Computed values

r²SCAN gives a neutral Ge vacancy in B20 RhGe (space group P213) (32-atom cell, Rh-rich) an energy of formation of 0.82 eV. SCAN gives a neutral Se-site vacancy (V(Se)) (next to 4 Cd) in ordered Cd0.5Zn0.5S0.5Se0.5 (space group P3m1) (32-atom cell, μ_i = μ_i(pure element)) (remark: doubtful: it includes the strain energy of another functional's geometry) an energy of formation of 2.59 eV.